crystal; symmetry; case; method; remark; result
free pair of neutral hydrogen and boron atoms; -; lowest unrestricted SCF solution located; scalar-relativistic MP2; unlike r2SCAN's; net number of unpaired electrons at 0.2 Å 0.00
amorphous In-Zn oxide (In:Zn = 2:1); -; Zn atom (bonded to 4 O at 1.87 to 2.06 Å), defect-free, quenched sample 1; LAK on r2SCAN geometries; "such values missed their lab check; a learned potential made the glass"; zinc-67 quadrupolar coupling C_Q -26.8 MHz
gold; No. 225; pure shear stress on the (111) plane in the [-1-12] direction; r2SCAN meta-GGA; past the first instability in r2SCAN; "true stress in shear at 10.5% strain 1.55 GPa; true stress in shear at 12.2% strain 1.64 GPa; true stress in shear at 14% strain 1.69 GPa; true stress in shear at 15.7% strain 1.70 GPa; true stress in shear at 17.5% strain 1.68 GPa; true stress in shear at 21% strain 1.52 GPa"
amorphous TiO2 with 4.1 OH/nm²; -; reaction butanal → C4H7O* + H* (as an enolate), cell footprint 1.46 nm², gas pressure set to 10 Pa; transition-state theory on rev-vdW-DF2//r2SCAN+rVV10; "this method missed its lab check on sticking probabilities; one patch of a glass that a learned potential made; with estimated vibrations"; log10 of the rate constant from the adsorbed state in s⁻¹ at 250 °C 2.8
bare Ag(111) substrate; -; ordered monolayer of the thiol C2H6S (R-SH → RS* + ½ H2, R = ethyl), molecules packed at 3.97 per nm², 2 to a cell; r2SCAN+rVV10 on rev-vdW-DF2 geometries; "not checked against measurements; without the metal adatoms that real thiolates bind"; grafting energy per molecule from the vapour onto the ungrafted surface (favourable when negative) -0.94 eV
reaction 1/2 [Cu(Me-amd)]2(g) + 3 Al(CH3)3(g) → CuAl2(s) + Al(Me-amd)(CH3)2(g) + 7 CH3(g); -; Me-amd: N,N'-dimethylacetamidinate; rev-vdW-DF2; this method missed its lab check, putting depositions too far uphill; "electronic energy change of the reaction, ΔE 10.04 eV; Gibbs free energy of reaction at 200 °C and 1 bar partial pressure of each gas 6.60 eV; Gibbs free energy of reaction at 300 °C and 1 bar partial pressure of each gas 6.00 eV; Gibbs free energy of reaction at 400 °C and 1 bar partial pressure of each gas 5.40 eV"
clean molybdenum (110) surface; -; "bis(ethylcyclopentadienyl)ruthenium adsorbed on a full inhibitor layer of 3-hexyne (bound by hexyne → C6H9* + ½ H2; 3.3 per nm²), 1.54 nm² surface unit cell"; transition-state theory on rev-vdW-DF2//r2SCAN+rVV10; "not checked against measurements; with estimated vibrations"; "Arrhenius activation energy of molecular desorption at 250 °C 0.59 eV; log10 of the molecular desorption rate constant in s⁻¹ at 150 °C 11.2; log10 of the molecular desorption rate constant in s⁻¹ at 250 °C 12.6"
clean Si(001)-(2×1) under +1.5% biaxial strain; -; reaction S (adatom) + Si (top layer) → S (top layer) + Si (adatom) (an adatom's exchange into the top layer), surface cell area 2.44 nm²; transition-state theory on r2SCAN+rVV10; "not checked against measurements; a bare dimer is flat rather than buckled in some state; a higher saddle may lie on the way; a structure isn't fully relaxed; its electronic state is in doubt; on this stretched face a flat dimer may be lower; the path was followed in a higher electronic state"; "base-10 logarithm of the barrier-crossing rate constant in s⁻¹ at 400 °C -0.6; base-10 logarithm of the barrier-crossing rate constant in s⁻¹ at 600 °C 2.6; base-10 logarithm of the barrier-crossing rate constant in s⁻¹ at 800 °C 4.6; base-10 logarithm of the barrier-crossing rate constant in s⁻¹ at 1000 °C 6.0"
hydroxylated (0001) surface of α-Al2O3 with a bridging OH density of 15.3 nm⁻²; -; Si atom (bonded to 3 Cl and Si, and to O of the surface) of intact adsorbed Si2Cl6, at a coverage of 0.73/nm²; HSE06 ΔSCF on r2SCAN+rVV10 geometries; "not checked against measurements; partly dissociated, with a bond stretched by over 18%; a bond of the surface opens"; ΔBE(Si 2p3/2) vs. Si bonded to 3 Cl and Si in Si2Cl6(g) -2.95 eV
loss of one H atom from adsorbed CH3CHCHCH2 to the Ir(111) surface, leaving CH2CHCHCH2* and H*; -; -; rev-vdW-DF2; not checked against measurements; reaction energy for separately adsorbed reactants and products -0.22 eV
bixbyite diindium trioxide; No. 206; In vacancy, charge +1, spin 1, on the In site with 6 O at a mean 2.19 Å, about C1 symmetry, nucleus: In with 6 O at 2.07 to 2.29 Å, 2.29 Å from the atom with the most spin; r2SCAN on HSE06 geometries; "a lower, rearranged state exists; the state is in doubt"; net spin within the atom's Voronoi cell -0.005 electrons
gaseous Ru(O2CH)⁺; -; triplet, cation of: (formato)ruthenium; ωB97M-V//ωB97X-D3(BJ); -; ΔE_elec (quintet − triplet) 0.33 eV